Calculated properties

## Se$_{10}$Ta$_{4}$W, Nb on the Ta site (site 4 of 4) in a sheet, 1/8 substitution
rMS-RPBEl results
remark: doubtful: it includes the strain energy of another functional's geometry
substitution energy: -0.21 eV